Computed values

| formula | symmetry | case | theory | remark | result |
|---|---|---|---|---|---|
| CaAuAl(100) | P4/nmm | t$_{film}$ = 6.4 Å | r2SCAN | - | mean distance to the closest neighbouring atom 2.751 angstrom; geometric slab thickness excluding atomic radii 4.289 angstrom; closest atom–atom distance 2.561 angstrom |
| SrLaIr | P3m1 | neutral La interstitial, 27-atom cell | PBEsol | - | mean density of states in a window of roughly ±0.4 eV centred on E$_{F}$ 0.650 states/eV per atom |
| Sr$_{2}$Ca$_{2}$Si$_{3}$GeN$_{4}$ | Pm | - | PET-OMat-S (machine-learned potential) | - | bulk modulus 71 GPa |
| Zr$_{5}$AlSn$_{3}$ | P6$_{3}$/mcm | - | AM05 | - | mean density of states in a window of roughly ±0.4 eV centred on E$_{F}$ 0.670 states/eV per atom |
| Au$_{2}$AgZn(11$\bar{2}$0) | R$\bar{3}$m | t$_{film}$ = 5.8 Å | HSE06 | - | computed energy gap 0.00 eV |
| betaII-lithium manganese silicate | - | iron-on-manganese substitution (Fe$_{\mathrm{Mn}}$), substitution level 1/4 | RS-DDH | doubtful | computed largest energy gap near the Fermi level 4.818 eV |
| Ti$_{5}$GaSb$_{2}$ | I4/mcm | neutral antimony vacancy defect (Vac$_{\mathrm{Sb}}$), 32-site supercell, all Δμ = 0 relative to the elemental phases | r2SCAN+SOC | doubtful: it includes the strain energy of another functional's geometry | defect formation enthalpy ΔH$_{f}$ 3.98 eV |
| tellurium dioxide | Ima2 | nitrogen-on-oxygen substitution (N$_{\mathrm{O}}$) (site 2 of 3), substitution level 1/32 | PBEsol | - | length of lattice vector a 6.908 angstrom; lattice constant b 13.14 angstrom; cell length c 4.282 angstrom; average distance from the impurity site to the 2 nearest atoms 2.016 angstrom; relative change in mean atomic volume -1.016 % |